First-principles data

Formula	Case	Functional	Remark	Energy difference from the wurtzite phase, E − E$_{wurtzite}$ [meV per formula unit]
layered hexagonal (held flat) Zn0.67Mg0.33O with Li on 8.33% of the cation sites and compensating vacancies on 4.17% of the O sites	stress-free, one quasi-random Zn28Mg16Li4O46 cell	DFT-LDA	not checked against measurements	29.9
zinc-blende-type GaN alloyed with Sr and Hf at cation fractions of 12.5% and 12.5%, respectively	cell and ions relaxed to zero stress, single Ga$_{36}$Sr$_{6}$Hf$_{6}$N$_{48}$ SQS cell	DFT-LDA	not checked against measurements; sensitive to the k-mesh or electronic state	35.4